DFT results

HSE gives manganese(III) fluoride (MnF₃) in No. 221 a largest spin moment on one atom of 3.907 μB. When MnF3 (monoclinic, C2/c) is measured, the ordered moment is 4 μB (for Mn, 4.2 K).

HSE gives Ti6P in P-31m a formation energy of -0.3 eV per atom.

GGA-PBEsol predicts that RhPdAg₄ in No. 47 has a bulk modulus of 152 GPa.

SevenNet-l3i5 (machine-learned potential) predicts that TiAl3-type VPd₃ (shear strain of +3% between the [100] and [001] directions) has a lowest optical phonon at the zone centre (negative if imaginary) of 112.1 cm⁻¹.

GGA-PBEsol predicts that RbKZn₂As₂ in No. 164 has a volume of 27 Å³ per atom.

LDA predicts that NaScAg₂Cl₆ in No. 146 has a formation energy of -1.6 eV per atom.

HSE gives GaAl4Sb5 in Cm an electron effective mass of 0.22 electron masses.

r²SCAN predicts that Sn₅STe₄ in No. 166 has a volume of 31 Å³ per atom.